First-principles data

[RPBE//rev-vdW-DF2] the reaction CF3* → CF2* + F* on Rh(100): activation barrier relative to the adsorbed reactant = 0.41 eV
[optB88-vdW//rev-vdW-DF2] Al(C2H5)3* → Al(C2H5)2* + C2H5* on the (110) face of RhAl, Al/Rh-terminated, with 3.0 PF3 nm⁻² preadsorbed, 1.01 nm² cell (remark: the same calculation in rev-vdW-DF2 missed its lab check on clean surfaces' barriers; a bond is so stretched that an adsorbate may be little more than its pieces; the layer rearranges into a higher form than its reference, and a lower one may exist; an adsorbed state may be short-lived; it may split as it lands): activation barrier relative to the adsorbed reactant = 0.26 eV
[optB88-vdW//rev-vdW-DF2] the reaction BF2* → BF* + F* on Ir(100) (remark: the same calculation in rev-vdW-DF2 missed its lab check): activation barrier relative to the adsorbed reactant = 0.83 eV
[r2SCAN+rVV10//rev-vdW-DF2] surface reaction Ti(CH3)Cl3_ads → Ti(CH3)Cl2_ads + Cl_ads on TiN(100), N/Ti termination (remark: the same calculation in rev-vdW-DF2 missed its lab check): activation barrier relative to the adsorbed reactant = 1.14 eV, apparent activation energy relative to the gas-phase reactant = -2.78 eV